* SnSe2 (tin diselenide) [P63/mmc]: LDA near-Fermi-level density of states (DOS, window half-width ≈ 0.2 eV) 0.432 states/eV per atom
* L12-ordered AuNi3, on the lattice of AuCu3: r²SCAN near-Fermi-level density of states (DOS, window half-width ≈ 0.2 eV) 1.464 states/eV per atom, Fermi velocity averaged over the Fermi surface 2.161 10⁵ m/s, electron spin polarization in an energy window around EF -77.89 %, maximum local spin moment 0.754 μ_B
* TiAl3-type Pd3In: r²SCAN near-Fermi-level density of states (DOS, window half-width ≈ 0.2 eV) 0.365 states/eV per atom, Fermi velocity averaged over the Fermi surface 7.200 10⁵ m/s
* SrMgTaPt2 intermetallic [I-4m2]: optB86b-vdW near-Fermi-level density of states (DOS, window half-width ≈ 0.2 eV) 1.020 states/eV per atom